InGaZnO4 (P2/m), Re on Ga's site, Ga and Zn ordered in rows, charge +1, spin 3/2, about C1 symmetry, nucleus: Re with 5 O at 1.92 to 2.09 Å, part of the defect and with the most spin by PBEsol on HSE06 geometries (remark: transition-metal guests' couplings missed their lab check; the orbital term is left out, and may be large) → anisotropic ¹⁸⁷Re hyperfine constant b (A∥ = a + 2b) -21.7 MHz